Calculated properties

Compound & Space group & System & Method & Remark & Result \\
\hline
monoclinic HfO2 & P21/c & interstitial Ru, net spin 1 μB at charge +3 and 2 μB at charge +2 & DD-r2SCAN & a lower electronic state was found; the spin is unsure; such barriers missed their lab check, and real ones can be far lower & Marcus barrier for electron capture in charge state +3 1.00 eV \\
diamond cubic elemental silicon & Fd-3m & boron substitutional next to interstitial nickel, net spin 1 μB at charge 0 and 0 μB at charge -1 & DD-r2SCAN & such barriers missed their lab check, and real ones can be far lower & non-radiative hole-capture barrier by Marcus theory, starting from charge state -1 0.14 eV \\
m-zirconium(IV) oxide & - & substitutional rhodium impurity at the zirconium site, net spin 1 μB at charge -4 and 0 μB at charge -5, in a metastable form at charge -5 & DFT-r2SCAN & one charge is never the lowest (negative U); it has rearranged away from the named sites; one vibration describes it poorly; one charge would lose its carrier to a band; from an extrapolated curve; such barriers missed their lab check, and real ones can be far lower & Marcus barrier for electron capture in charge state -4 0.43 eV \\
alpha-Al2O3 & R-3c & interstitial Ir, net spin 0 μB at charge +3 and 1 μB at charge +2, in a metastable form at charge +2 & HISS & the same atoms are lower as another defect; such barriers missed their lab check, and real ones can be far lower & Marcus barrier for electron capture in charge state +3 0.60 eV; classical activation energy for hole capture at charge +2, from the CC diagram 1.69 eV; non-radiative hole-capture barrier by Marcus theory, starting from charge state +2 1.37 eV \\
beta-Si3N4 & P63/m & Ge on Si's site next to a vacancy of N, on the N site with 3 Si neighbours at a mean 1.73 Å, net spin 0 μB at charge +3 and 1 μB at charge +2 & DD-r2SCAN & one charge is never the lowest (negative U); one vibration describes it poorly; such barriers missed their lab check, and real ones can be far lower & Marcus barrier for electron capture in charge state +3 1.96 eV; classical activation energy for hole capture at charge +2, from the CC diagram 0.08 eV; non-radiative hole-capture barrier by Marcus theory, starting from charge state +2 0.11 eV \\
CuAu-I ordered In0.5Ga0.5As & - & substitutional iridium impurity at the gallium site, net spin 0 μB at charge +2 and 1 μB at charge +1 & DFT-HSE06 & such barriers missed their lab check, and real ones can be far lower & Marcus barrier for electron capture in charge state +2 0.30 eV; classical activation energy for hole capture at charge +1, from the CC diagram 0.02 eV; non-radiative hole-capture barrier by Marcus theory, starting from charge state +1 0.02 eV \\
4H-carborundum & P63mc & substitutional fluorine impurity at the carbon site next to a silicon-site vacancy, on the hexagonal site of C and the quasi-cubic site of Si, net spin 0 μB at charge -1 and 1 μB at charge -2, in a metastable form at charge -2 & DD-r2SCAN & a lower electronic state was found; such barriers missed their lab check, and real ones can be far lower & Marcus barrier for electron capture in charge state -1 0.00 eV \\
alpha-quartz SiO2 & P3221 & P on Si's site next to a vacancy of O, net spin 0 μB at charge +3 and 1 μB at charge +2, in a metastable form at charge +2 & DFT-HSE06 & it has rearranged away from the named sites; the pair isn't bound at some charges; an unsure charge correction; other motions may carry the capture; the carrier changes its orbital on the way; such barriers missed their lab check, and real ones can be far lower & Marcus barrier for electron capture in charge state +3 0.67 eV \\
wurtzite aluminium nitride & P63mc & substitutional beryllium impurity at the aluminum site next to an aluminum-site vacancy, net spin 1 μB at charge +1 and 0 μB at charge 0, in a metastable form at charge 0 & DD-r2SCAN & the same atoms are lower as another defect; such barriers missed their lab check, and real ones can be far lower & non-radiative hole-capture barrier by Marcus theory, starting from charge state 0 0.48 eV \\
wurtzite gallium mononitride & P63mc & interstitial titanium, net spin 1 μB at charge +3 and 2 μB at charge +2 & DFT-HSE06 & one vibration describes it poorly; such barriers missed their lab check, and real ones can be far lower & Marcus barrier for electron capture in charge state +3 0.04 eV; non-radiative hole-capture barrier by Marcus theory, starting from charge state +2 0.25 eV \\
sinoite (disilicon dinitride oxide) & - & substitutional zinc impurity at the silicon site, net spin 2 μB at charge 0 and 1 μB at charge -1, in a metastable form at charge -1 & HISS & such barriers missed their lab check, and real ones can be far lower & non-radiative hole-capture barrier by Marcus theory, starting from charge state -1 0.11 eV \\
monoclinic gallium sesquioxide & - & substitutional copper impurity at the gallium site, on the Ga site with 6 O neighbours at a mean 2.00 Å, net spin 2 μB at charge 0 and 1 μB at charge -1 & DD-r2SCAN & such barriers missed their lab check, and real ones can be far lower & Marcus barrier for electron capture in charge state 0 0.76 eV \\
zinc blende Si0.5Ge0.5 & - & substitutional platinum impurity at the silicon site, an ordered alloy, net spin 2 μB at charge 0 and 1 μB at charge -1 & DD-r2SCAN & the same atoms are lower as another defect; the spin is unsure; the carrier changes its orbital on the way; such barriers missed their lab check, and real ones can be far lower & non-radiative hole-capture barrier by Marcus theory, starting from charge state -1 0.56 eV \\